Computed values

Crystal & Symmetry & Functional & Remark & Result & lab value \\
\hline
Sr$_4$Ti$_3$Nb$_2$O$_{15}$ & No. 166 & r2SCAN & - & mean Bader charge (Sr) 1.64 e; mean Bader charge (Ti) 2.35 e; mean Bader charge (Nb) 2.90 e; mean Bader charge (O) -1.29 e & - \\
Ni4PdPt4 & I4/mmm & r2SCAN & - & volume 13.5 Å³ per atom & - \\
CaAu$_9$Bi$_2$ & No. 166 & r2SCAN & - & permittivity at 633 nm (ε1) -2.4; permittivity at 633 nm (ε2) 19 & - \\
B2 RhAl & No. 221 & r2SCAN & - & shear modulus 117 GPa; Young's modulus 298 GPa; Poisson ratio 0.27; density 8.17 g/cm³; hydrostatic bulk modulus 216 GPa; universal anisotropy index 0.01 & density 8.1 g/cm³ (X-ray) \\
Y7Sc & Fm-3m & r2SCAN & - & mean Bader basin volume (Y) 31.4 Å³; mean Bader basin volume (Sc) 36.9 Å³ & - \\
Ti$_2$MoAu$_2$ & No. 65 & r2SCAN & - & interband ε2 (0.5 eV) 60; interband ε2 (0.75 eV) 34; interband ε2 (1 eV) 32; interband ε2 (1.25 eV) 36; interband ε2 (1.5 eV) 33; interband ε2 (2 eV) 33 & - \\
Ti$_2$Ni$_3$Rh$_3$ & No. 47 & r2SCAN & - & unscreened plasma energy of free electrons 4.04 eV; least unscreened plasma energy over polarisations 3.42 eV; lowest plasmon 10.40 eV; sunlight absorbed by an opaque piece 37 %; daylight through a 10 nm film 7 %; width of hyperbolic range 0.00 eV & - \\
Nb$_2$VPd & No. 123 & r2SCAN & metallic, and in good metals electrons carry most of the heat & bulk over shear modulus 6.60; longitudinal sound speed 5.07 km/s; transverse sound speed 1.80 km/s; mean sound speed 2.05 km/s; Debye temperature 241 K; minimum lattice thermal conductivity 0.76 W/(m K) & - \\